First-principles data

* LiRhZrO$_{4}$ [Imma, orthorhombic]: r2SCAN shifted to the HSE06 gap index of refraction for a-polarized light (589 nm) 2.28, refractive index n$_{b}$ at 589 nm 2.20, refractive index along the c axis at 589 nm 2.18
* Ba2P2S6 [P21/c]: r2SCAN+rVV10 shifted to the HSE06 gap refractive index n$_{b}$ at 589 nm 2.24, refractive index at 589 nm in a direction 49° from the a axis 2.30, n at 589 nm along the indicatrix axis 16° from the crystallographic c axis 2.36
* KRuO4 [I41/a]: r2SCAN shifted to the HSE06 gap ordinary-ray index of refraction at a wavelength of 589 nm 2.02, refractive index along the c axis at 589 nm 2.32
* K4HoAc3S8 [R-3m]: r2SCAN+rVV10 shifted to the HSE06 gap ordinary-ray index of refraction at a wavelength of 589 nm 2.22, refractive index along the c axis at 589 nm 2.10
* AuIrTe2 [R-3m]: r2SCAN+rVV10 shifted to the HSE06 gap ordinary-ray index of refraction at a wavelength of 589 nm 4.30, refractive index along the c axis at 589 nm 5.18
* monoclinic CoAs$_{2}$: r2SCAN shifted to the HSE06 gap refractive index at 589 nm in a direction 53° from the a axis 4.71, refractive index n$_{b}$ at 589 nm 5.14, n at 589 nm along the indicatrix axis 27° from the crystallographic c axis 5.32
* CeInSn$_{2}$Br$_{8}$ [P2/m, monoclinic]: r2SCAN+U shifted to the HSE06 gap refractive index at 589 nm in a direction 39° from the a axis 2.09, n at 589 nm along the indicatrix axis 41° from the crystallographic c axis 2.12, refractive index n$_{b}$ at 589 nm 2.12
* FeScO$_{2}$Br$_{2}$ [Pmm2, orthorhombic]: r2SCAN+U+rVV10 shifted to the HSE06 gap index of refraction for a-polarized light (589 nm) 2.38, refractive index n$_{b}$ at 589 nm 2.08, refractive index along the c axis at 589 nm 2.20
* CsAs$_{4}$O$_{6}$Br [P6/mmm, hexagonal]: r2SCAN+rVV10 shifted to the HSE06 gap ordinary-ray index of refraction at a wavelength of 589 nm 2.04, refractive index along the c axis at 589 nm 1.88
* K2Zr(IO3)6 [R-3]: r2SCAN shifted to the HSE06 gap ordinary-ray index of refraction at a wavelength of 589 nm 1.99, refractive index along the c axis at 589 nm 2.08
* Ba$_{2}$BiTaO$_{6}$ [R$\bar{3}$, rhombohedral]: r2SCAN shifted to the HSE06 gap ordinary-ray index of refraction at a wavelength of 589 nm 2.28, refractive index along the c axis at 589 nm 2.26
* C$_{7}$H$_{12}$N$_{4}$O$_{3}$S [P2$_{1}$, monoclinic]: r2SCAN+rVV10 shifted to the HSE06 gap refractive index n$_{b}$ at 589 nm 1.68, refractive index nearly perpendicular to (100) at a wavelength of 589 nm 1.77, n at 589 nm along the indicatrix axis 4° from the crystallographic c axis 1.92
* K$_{3}$NaZr$_{2}$O$_{6}$ [C2/m, monoclinic]: r2SCAN shifted to the HSE06 gap refractive index n for 589 nm light polarised normal to (001) 1.82, refractive index n$_{b}$ at 589 nm 1.87, index of refraction for a-polarized light (589 nm) 1.87
* Sr$_{2}$PoO$_{4}$ [Pbam, orthorhombic]: r2SCAN shifted to the HSE06 gap with spin–orbit coupling index of refraction for a-polarized light (589 nm) 2.33, refractive index n$_{b}$ at 589 nm 2.36, refractive index along the c axis at 589 nm 2.45
* CsCrCl$_{3}$ [C2/c, monoclinic]: r2SCAN+U+rVV10 shifted to the HSE06 gap refractive index at 589 nm in a direction 20° from the a axis 1.74, RI at 589 nm (vibration direction 6° from b) 1.75, n at 589 nm along the indicatrix axis 22° from the crystallographic c axis 1.78
* TlPb2Br5 [I4/mcm]: r2SCAN shifted to the HSE06 gap with spin–orbit coupling ordinary-ray index of refraction at a wavelength of 589 nm 2.64, refractive index along the c axis at 589 nm 2.56
* Cs$_{2}$Li$_{2}$B$_{2}$P$_{4}$O$_{15}$ [P$\bar{1}$, triclinic]: r2SCAN shifted to the HSE06 gap RI at 589 nm (vibration direction 21° from b) 1.56, n at 589 nm along the indicatrix axis 51° from the crystallographic c axis 1.56, refractive index at 589 nm in a direction 48° from the a axis 1.57
* Dy$_{3}$O$_{4}$Br [Cmcm, orthorhombic]: r2SCAN shifted to the HSE06 gap index of refraction for a-polarized light (589 nm) 1.96, refractive index n$_{b}$ at 589 nm 1.95, refractive index along the c axis at 589 nm 1.96
* TlInP$_{2}$S$_{7}$ [C2, monoclinic]: r2SCAN+rVV10 shifted to the HSE06 gap index of refraction at 589 nm almost perpendicular to the ab-plane 2.47, refractive index n$_{b}$ at 589 nm 2.49, refractive index at 589 nm in a direction 4° from the a axis 2.56
* Ba$_{3}$Co$_{2}$RuO$_{9}$ [Cm, monoclinic]: r2SCAN+U shifted to the HSE06 gap refractive index at 589 nm in a direction 9° from the a axis 2.43, RI at 589 nm (vibration direction 7° from b) 2.46, index of refraction at 589 nm almost perpendicular to the ab-plane 2.65
* Zr$_{3}$TiSe$_{8}$ [R$\bar{3}$m, rhombohedral]: r2SCAN+rVV10 shifted to the HSE06 gap ordinary-ray index of refraction at a wavelength of 589 nm 5.58, refractive index along the c axis at 589 nm 3.67
* CrVO4 [C2/m]: r2SCAN+U shifted to the HSE06 gap refractive index n$_{b}$ at 589 nm 2.51, n at 589 nm along the indicatrix axis 30° from the crystallographic c axis 2.59, refractive index at 589 nm in a direction 47° from the a axis 2.81
* TlSb(CO$_{3}$)$_{2}$ [C2/c, monoclinic]: r2SCAN+rVV10 shifted to the HSE06 gap refractive index n$_{b}$ at 589 nm 1.86, n at 589 nm along the indicatrix axis 5° from the crystallographic c axis 1.93, refractive index nearly perpendicular to (100) at a wavelength of 589 nm 2.03
* ZnSnAsP [Cc, monoclinic]: r2SCAN shifted to the HSE06 gap refractive index at 589 nm in a direction 48° from the a axis 3.90, refractive index n$_{b}$ at 589 nm 3.98, n at 589 nm along the indicatrix axis 13° from the crystallographic c axis 4.04